First-principles data

formula  system  method  remark  molecular adsorption energy (negative if bound) [eV]
clean TiN(100)  benzoic acid adsorbed, simulation cell cross-section 1.16 nm²  r2SCAN+rVV10  not checked against measurements  -1.88
a-Si3N4 slab terminated by NH2 (4.3 nm⁻²) and NH (4.3 nm⁻²)  trichloro(propyl)silane adsorbed, simulation cell cross-section 1.16 nm²  ωB97M-V//r2SCAN+rVV10  not checked against measurements; one patch of a glass that a learned potential made; the slab has a lower form  -0.75
amorphous SiO2 surface bearing 4.1 OH groups per nm²  (cyclopentadienyl)tris(dimethylamido)hafnium adsorbed on a full inhibitor layer of HCOOH (bound by HCOOH + OH* → CHO2* + H2O; 4.1 per nm²), less one molecule per cell,, simulation cell cross-section 1.45 nm²  rev-vdW-DF2//r2SCAN+rVV10  not checked against measurements; one patch of a glass that a learned potential made; the slab has a lower form  -0.90
clean Cu(111)  pinacolborane adsorbed, simulation cell cross-section 0.88 nm²  r2SCAN+rVV10  -  -0.73
O-precovered Ru(0001) (θ = 0.25 ML, hcp hollows, 2×2 structure)  bis(ethylcyclopentadienyl)ruthenium adsorbed, simulation cell cross-section 1.01 nm²  rev-vdW-DF2//r2SCAN+rVV10  not checked against measurements; crowded by its periodic images  -1.20
Cu2O(100) with 5.6 bridging OH per nm² (a model of copper's native oxide)  HfCl4 adsorbed on a full inhibitor layer of acetic acid (bound by AcOH + OH* → C2H3O2* + H2O; 5.6 per nm²), less one molecule per cell,, 1.43 nm² cell  HSE06-D3(BJ)//r2SCAN+rVV10  not checked against measurements; includes a rearrangement of the surface  -1.71
amorphous Ta2O5 with 4.7 OH per nm²  bis(ethylcyclopentadienyl)ruthenium adsorbed on a full inhibitor layer of trimethoxy(propyl)silane (bound by Si(nPr)(OMe)3 + H* → SiC5H13O2* + CH4O; 1.6 per nm²), less one molecule per cell,, 1.27 nm² cell  ωB97M-V//r2SCAN+rVV10  not checked against measurements; one patch of a glass that a learned potential made; the slab has a lower form  -1.20
amorphous HfO2 surface bearing 6.7 OH groups per nm²  tetrakis(dimethylamido)hafnium adsorbed on a full inhibitor layer of methanethiol (bound by MeSH + OH* → CH3S* + H2O; 3.3 per nm²), less one molecule per cell,, simulation cell cross-section 1.19 nm²  r2SCAN+rVV10  not checked against measurements; one patch of a glass that a learned potential made  -1.25
amorphous Al2O3 surface bearing 7.2 OH groups per nm²  (diethylamino)trimethylsilane adsorbed, simulation cell cross-section 1.11 nm²  r2SCAN+rVV10  not checked against measurements; one patch of a glass that a learned potential made; the slab has a lower form  -1.09
clean W(110)  Mo(C6H6)2 adsorbed on a full inhibitor layer of (dimethylamino)trimethylsilane (bound by SiMe3(NMe2) → SiC5H14N* + ½ H2; 2.0 per nm²), simulation cell cross-section 1.48 nm²  r2SCAN+rVV10  not checked against measurements; a structure isn't fully relaxed; it binds more strongly between the inhibitors; the adsorbed precursor has a lower state, perhaps behind a barrier  -0.53
wurtzite-type CoO(0001) surface with a bridging OH coverage of 5.7 nm⁻² (model of the native oxide of Co)  bis(ethylcyclopentadienyl)ruthenium adsorbed on a full inhibitor layer of butanethiol (bound by BuSH + OH* → C4H9S* + H2O; 5.7 per nm²), simulation cell cross-section 1.40 nm²  rev-vdW-DF2//r2SCAN+rVV10  not checked against measurements; this method nearly closes the oxide's gap  -0.45
amorphous TiO2 surface bearing 4.1 OH groups per nm²  H2O adsorbed on a full inhibitor layer of (dimethylamino)trimethylsilane (bound by SiMe3(NMe2) + H* → SiC3H9* + C2H7N; 3.4 per nm²), simulation cell cross-section 1.46 nm²  optB88-vdW//r2SCAN+rVV10  r2SCAN+rVV10 missed its lab check on layers' densities and losses; one patch of a glass that a learned potential made  -0.45
clean Mo(110)  MoCl5 adsorbed on a full inhibitor layer of N,N-dimethylaniline (bound by PhNMe2 → C8H10N* + ½ H2; 2.0 per nm²), simulation cell cross-section 1.54 nm²  rev-vdW-DF2//r2SCAN+rVV10  not checked against measurements  -2.36
bare C54-TiSi2(001)  HfCl4 adsorbed on a full inhibitor layer of (dimethylamino)trimethylsilane (bound by SiMe3(NMe2) → SiC3H9* + C2H6N*; 1.3 per nm²), 1.57 nm² cell  optB88-vdW//r2SCAN+rVV10  not checked against measurements; it binds more strongly between the inhibitors; the slab has a lower form  -0.68